First-principles data

formula, symmetry, system, theory, result
PClF4, Cmcm, -, r2SCAN+D4, density 2.39 g/cm^3; formation energy ΔEcp relative to the most competing phases 27 meV/atom
BaZnGe, I4_1md, -, DFT (r2SCAN), density 5.59 g/cm^3; formation energy ΔEcp relative to the most competing phases 82 meV/atom; cohesive energy per atom 2.98 eV per atom; DOS(EF) 0.16 per eV per atom
RbCuF4, I4/mcm, no spin, DFT (r2SCAN), E_form -2.1 eV per atom
Na4FeO5, C2/m, -, r2SCAN+U, net spin moment 0.0 μB per atom
Li2YVN3, C2/m, -, hybrid DFT (HSE06), calculated bandgap energy 1.2 eV
LaYSi4, I-4m2, -, DFT (r2SCAN), E_form -0.6 eV per atom
TlPbLuF6, P-6, -, hybrid DFT (HSE06), average volume per atom 15 Å^3/atom
PdSeS, P2_1/c, -, r2SCAN+rVV10, net spin moment 0.0 μB per atom